ordered Sr0.5Ca0.5Mg4Ge3 (space group I4/mmm) | r²SCAN | density: 3.534 g/cm³ | mean distance to the nearest neighbour: 2.765 Å | lattice constant a: 6.370 Å | lattice constant c: 17.55 Å | mean distance from Sr to its 16 nearest neighbours: 3.507 Å | mean distance from Ca to its 16 nearest neighbours: 3.503 Å
Mg4Se3S (space group Pm-3m) | GGA-PBEsol | density: 3.895 g/cm³ | mean distance to the nearest neighbour: 2.692 Å | lattice constant a: 5.384 Å | mean distance from Se to its 6 nearest neighbours: 2.692 Å | mean distance from S to its 6 nearest neighbours: 2.692 Å
BaCoSe2O8 (space group C2/m) | r²SCAN | density: 4.465 g/cm³ | mean distance to the nearest neighbour: 1.774 Å | lattice constant a: 8.271 Å | lattice constant b: 5.529 Å | lattice constant c: 7.892 Å | mean distance from Se to its 4 nearest neighbours: 1.659 Å
VFe3 (space group Fmmm) | GGA-PBEsol (remark: doubtful) | density: 8.015 g/cm³ | mean distance to the nearest neighbour: 2.401 Å | mean distance from Fe to its 12 nearest neighbours: 2.530 Å
Ba3As2S8 (space group P-3m1) | r²SCAN | density: 3.865 g/cm³ | mean distance to the nearest neighbour: 2.380 Å | lattice constant a: 6.781 Å | lattice constant c: 8.828 Å | mean distance from As to its 4 nearest neighbours: 2.154 Å
CaRu2S4O2 (space group C2) | GGA-PBEsol | density: 4.576 g/cm³ | mean distance to the nearest neighbour: 2.149 Å | lattice constant a: 5.983 Å | lattice constant b: 10.01 Å | lattice constant c: 4.888 Å | β of the conventional cell: 93.77 °
ordered Ga0.5Al0.375In0.125As0.75Sb0.25 (space group Cm) | r²SCAN | density: 4.843 g/cm³ | mean distance to the nearest neighbour: 2.504 Å | lattice constant a: 14.32 Å | lattice constant b: 8.271 Å | lattice constant c: 8.271 Å | β of the conventional cell: 125.2 °
Li4V4Os4Sn3Pb (space group P-43m) | HSE06 | density: 10.94 g/cm³ | mean distance to the nearest neighbour: 2.662 Å | lattice constant a: 6.182 Å | mean distance from Sn to its 8 nearest neighbours: 2.668 Å | mean distance from Pb to its 8 nearest neighbours: 2.703 Å
Sc2Co3Cu3Au (space group Cm) | r²SCAN | density: 8.656 g/cm³ | mean distance to the nearest neighbour: 2.499 Å | lattice constant a: 8.317 Å | lattice constant b: 4.711 Å | lattice constant c: 7.593 Å | β of the conventional cell: 122.5 °
PdNi5Te3Se5 (space group Cm) | r²SCAN | density: 7.141 g/cm³ | mean distance to the nearest neighbour: 2.405 Å | lattice constant a: 12.47 Å | lattice constant b: 7.383 Å | lattice constant c: 7.192 Å | β of the conventional cell: 124.2 °
AgAuSnS2Te (space group Cc) | GGA-PBEsol | density: 6.591 g/cm³ | mean distance to the nearest neighbour: 2.446 Å | lattice constant a: 12.40 Å | lattice constant b: 7.191 Å | lattice constant c: 6.951 Å | β of the conventional cell: 90.64 °
PdCu4Au2 (space group P-4m2) | r²SCAN | density: 12.11 g/cm³ | mean distance to the nearest neighbour: 2.568 Å | mean distance from Au to its 8 nearest neighbours: 2.640 Å | mean distance from Cu to its 8 nearest neighbours: 2.622 Å
YScO3 (space group Pnma) | GGA-PBEsol | density: 5.011 g/cm³ | mean distance to the nearest neighbour: 2.106 Å | lattice constant a: 5.683 Å | lattice constant b: 7.869 Å | lattice constant c: 5.390 Å | mean distance from Y to its 8 nearest neighbours: 2.469 Å; vs measured: density 4.931 g/cm³ (perovskite, from unit-cell volume)
Zr2HF (space group P-4m2) | r²SCAN | density: 5.795 g/cm³ | mean distance to the nearest neighbour: 2.070 Å | mean distance from H to its 4 nearest neighbours: 2.014 Å | mean distance from F to its 4 nearest neighbours: 2.238 Å
MgIn7La4Pt2Li2 (space group P1) | r²SCAN | density: 7.676 g/cm³ | mean distance to the nearest neighbour: 2.879 Å | lattice constant a: 5.961 Å | lattice constant b: 8.841 Å | lattice constant c: 8.844 Å | mean distance from Mg to its 12 nearest neighbours: 3.250 Å
ordered Sr2Mg0.5Zn0.5SbAs (space group Cm) | HSE06 | density: 4.518 g/cm³ | mean distance to the nearest neighbour: 2.872 Å | lattice constant a: 16.89 Å | lattice constant b: 4.520 Å | lattice constant c: 8.024 Å | β of the conventional cell: 91.16 °
Ta5Nb (space group R-3m) | r²SCAN | density: 14.88 g/cm³ | mean distance to the nearest neighbour: 2.829 Å | lattice constant a: 5.448 Å | lattice constant c: 12.99 Å | mean distance from Nb to its 6 nearest neighbours: 2.676 Å | mean distance from Ta to its 6 nearest neighbours: 2.886 Å
MnTe4 (space group P4/mcc) | GGA-PBEsol (remark: not the ground state) | density: 6.925 g/cm³ | lattice constant a: 6.309 Å | mean distance from Mn to its 8 nearest neighbours: 2.797 Å
Cs4ZnCdSb2H2 (space group Pm) | GGA-PBEsol | density: 4.449 g/cm³ | mean distance to the nearest neighbour: 2.543 Å | lattice constant a: 7.756 Å | lattice constant b: 4.607 Å | lattice constant c: 10.56 Å | β of the conventional cell: 109.3 °
HfTi3P5 (space group Cm) | r²SCAN | density: 5.031 g/cm³ | mean distance to the nearest neighbour: 2.474 Å | lattice constant a: 11.15 Å | lattice constant b: 5.043 Å | lattice constant c: 7.869 Å | β of the conventional cell: 134.7 °
In2Al3GaTe5Se (space group Cm) | HSE06+D3 | density: 4.718 g/cm³ | mean distance to the nearest neighbour: 2.610 Å | lattice constant a: 18.11 Å | lattice constant b: 4.106 Å | lattice constant c: 10.76 Å | β of the conventional cell: 105.2 °
TaMoRuCo2Rh3 (space group Pm) | r²SCAN | density: 12.48 g/cm³ | mean distance to the nearest neighbour: 2.616 Å | lattice constant a: 5.348 Å | lattice constant b: 4.278 Å | lattice constant c: 5.374 Å | β of the conventional cell: 119.4 °
CoNi3Pt4Se16 (space group P1) | r2SCAN+rVV10 | density: 8.095 g/cm³ | mean distance to the nearest neighbour: 2.412 Å | lattice constant a: 8.102 Å | lattice constant b: 8.107 Å | lattice constant c: 8.866 Å | mean distance from Co to its 6 nearest neighbours: 2.378 Å
ordered Hf0.25Zr0.75RhCuZn (space group I222) | r²SCAN | density: 9.504 g/cm³ | mean distance to the nearest neighbour: 2.733 Å | lattice constant a: 5.669 Å | lattice constant b: 7.503 Å | lattice constant c: 11.33 Å | mean distance from Hf to its 12 nearest neighbours: 2.763 Å